Calculated properties

Calculations on the (001) surface of HfSnO4 (#14) (10.8 Å film) with GGA-PBEsol yield a computed energy gap of 2.18 eV.